With r2SCAN + T-matrix and Boltzmann transport, we obtain for interstitial Na in β-Si3N4 [P63/m] (charge +1, no free-carrier scattering, averaged over directions) (remark: this method missed its lab check on dopants that give free carriers; the defect's scattering is probably a little low; this method makes the pure crystal's conductivity far too high; a defect's relative effect may be much too large; rough, as an atom is too loosely held to be harmonic) a defect concentration giving ΔκL/κL,0 = −10% at 300 K of 2.4e+19 cm⁻³ and a defect concentration giving ΔκL/κL,0 = −50% at 300 K of 3.6e+20 cm⁻³.

Calculations on Al(hfac)(CH3)* → Al(CH3)* + hfac* on Rh(100) (hfac: hexafluoroacetylacetonate) with optB88-vdW//rev-vdW-DF2 (remark: this method puts whole depositions too far uphill) yield an energy of reaction with all species adsorbed separately of 0.70 eV.

With ωB97M-V/SMD//B3LYP-D4, we obtain for HBr-mediated In–Sb bond scission in the InSb model cluster InCl2(H2O)-SbH2 in water (alternative to the lowest reaction path found, bond from metal to entering group formed first, 3 extra explicit waters, c(etchant) = 1 mol/L, etchant fragments already together) (remark: this method missed its lab check; the metal has fewer neighbors than in many solids, so may react far more easily than its film; the metal may hold too few waters; ωB97M-V's barriers on metals are below measured ones) an overall free-energy barrier ΔG‡ (25 °C, largest climb from the reactants or any earlier minimum) of 87.3 kJ mol⁻¹.

Calculations on the palladium interstitial (Pd(i)) in Al4Sb3As [P-43m, no. 215] (ordered alloy) with r2SCAN+rVV10 (remark: the spin is unsure; a lower state may be missing) yield an unpaired electron number in the q = +1 state of 1, an unpaired electron number in the q = 0 state of 0.0 and a m_loc(Pd), q = +1, PAW-sphere projection of 0.30 Bohr magnetons.

Calculations on the dissociation of adsorbed HCOOH into adsorbed COOH and H on Ru(10-15) with 1.8 preadsorbed Cp ligands per nm² (surface cell area 1.69 nm²) with optB88-vdW//rev-vdW-DF2 (remark: not checked against measurements) yield an energy of reaction with all species adsorbed separately of -0.73 eV.

Calculations on the Br adatom on the (110) surface of Mo (molybdenum) [Im-3m, no. 229] (step-site Br bonded to 2 edge plus 1 terrace Mo neighbors, non-reconstructed (5 4 -1) slab, steps ∥ [1-11], 11.5 Å terraces, 8.1 Å of step per adsorbate) with GGA-PBEsol (remark: not checked against measurements) yield an energy relative to the most stable terrace site of -0.08 eV.

With r²SCAN, we obtain for a titanium–lanthanum defect pair (Ti(Hf)–La(Hf)) in HfZrO4 (hafnium zirconate) [Pc, no. 7] (chemically ordered alloy, most stable configuration at every charge state) (remark: the pair may not be bound; the supercell may bias an open shell's anisotropy; not checked against measurements) a lowest principal value of the force dipole tensor at defect charge q = -2, Fermi level at the top of the valence band (positive when it dilates the crystal) of 13.3 eV, an intermediate principal value of the elastic dipole tensor (positive = expansive) for charge state -2, Fermi level at the VBM of 19.9 eV and a maximum principal elastic dipole, charge -2, EF − E_VBM = 0 (positive for expansion) of 26.6 eV.

With optB88-vdW//rev-vdW-DF2, we obtain for the reaction Ir(MeCp)(cod)* + O* → Ir(cod)* + cyclo[C(CH3)CH(O)CHCHCH]* on Ir(100) (cod: 1,5-cyclooctadiene) (remark: this method puts whole depositions too far uphill) an energy of reaction with all species adsorbed separately of -3.25 eV.

With PBEsol with a finer k-mesh on r2SCAN+rVV10 geometries, we obtain for a wurtzite Ga0.67Sc0.33N(0001) film sandwiched between Al-terminated RuAl(001) electrodes under short-circuit conditions (monodomain layer 8 cation planes thick, lower-fraction cation ordered into zigzag chains, abrupt junctions, RuAl (CsCl prototype) strained to be commensurate with the layer) (remark: the same calculation in r2SCAN+rVV10 missed its lab check; includes any change in the interface's bonding) an n-type SBH difference between polarization states (away from minus toward the electrode) of 0.20 eV.

Calculations on the deposition of solid Co from one CoH(PF3)4(g) and 4/3 O3(g), releasing 4 POF3(g) and 1/2 H2(g) with optB88-vdW//rev-vdW-DF2 (remark: this method missed its lab check, putting depositions too far uphill) yield a ΔE_elec of reaction of -10.83 eV, a ΔG_rxn (200 °C, each gas at 1 bar) of -12.17 eV, a ΔG_rxn (300 °C, each gas at 1 bar) of -12.44 eV and a ΔG_rxn (400 °C, each gas at 1 bar) of -12.70 eV.

Calculations on vacancy-assisted diffusion of substitutional carbon on oxygen sites in α-quartz germanium(IV) oxide [P3121, no. 152] (path: the lowest for long-range travel along one line, charge -2) with r²SCAN (remark: a rival form or path lies close; not checked against measurements) yield a ΔVm (> 0 if the migration barrier rises under compression) of 12.0 Å³, a rate of change of the diffusion barrier with equibiaxial tensile strain in the (001) plane of -81 meV/%, a minimum strain derivative of the migration barrier over orientations, uniaxial stress along [100] (tensile strain positive) of -99 meV/% and a largest (most positive) strain coefficient of the migration energy among orientations, under uniaxial tension along [100] of 31 meV/%.

With ωB97M-V//ωB97X-D3(BJ), we obtain for the gas-phase dissociative ionization e⁻ + MgCp(CF3) → Mg(CF3)⁺ + Cp + 2 e⁻ (remark: not checked against measurements) a reaction threshold energy from thermochemistry at 0 K of 11.13 eV.